First-principles data

Al1 P1 S4 in No. 23 by MACE-MPA-0+D3(BJ) (machine-learned potential) (remark: doubtful: it relaxed to a cell whose proportions differ from the given one's by over 8%) => lowest zone-centre optic mode frequency (negative when imaginary) 62.91 1/cm
Ge1 O12 Si2 Sn3 in No. 3, under an applied pressure of 2.5 GPa by DFT-r2SCAN => lowest zone-centre optic mode frequency (negative when imaginary) 59.54 1/cm, ⟨ε∞⟩ 3.235, mean long-wavelength refractive index 1.799
Fe1 Ru1 in No. 123, +0.5% strain applied along the [100] axis by SevenNet-l3i5 (machine-learned potential) => lowest zone-centre optic mode frequency (negative when imaginary) 105.9 1/cm
P1 Si1 Sr1 in No. 146 by PET-OMAD-S (machine-learned potential) => lowest zone-centre optic mode frequency (negative when imaginary) -134.7 1/cm
Cu1 In1 Se2 in No. 115, biaxially strained by +2% in the (001) plane by WC => lowest zone-centre optic mode frequency (negative when imaginary) 49.88 1/cm
Al2 As2 Ga3 P3 in No. 160 by PET-OMAD-S+D3(BJ) (machine-learned potential) => lowest zone-centre optic mode frequency (negative when imaginary) 45.57 1/cm
FeCo2Pt in Pmm2 by MACE-MPA-0 (machine-learned potential) => lowest zone-centre optic mode frequency (negative when imaginary) 82.96 1/cm
Ba2LaVO6 in I4/m by PET-OMat-S (machine-learned potential) => lowest zone-centre optic mode frequency (negative when imaginary) 35.63 1/cm